Simulation summary

Within PBEsol, the band of the bend of OH bonded to Ga and In (the highest in wavenumber of 4 such; one mode per cell) at the reacting site after the step O-H* + WF6 → O-WF5* + HF on OH-terminated amorphous InGaZnO4 (6.9 OH nm⁻²) (in-plane cell area of 1.2 nm²) (remark: such values missed their lab check in r2SCAN+rVV10; one small patch, and a learned potential made the glass; the product may have lower forms) is found to have a harmonic wavenumber of 1128 cm-1.
Mg on Ga's site next to Si on Ga's site in wurtzite GaN (space group P63mc) (charge 0, C1 symmetry, local vibrational mode: the 3rd highest of 9, mainly a stretch of N-Si) was studied in HSE06 at r2SCAN's lattice (remark: may lie within the host's longitudinal optical band), where its harmonic wavenumber equals 774 cm-1.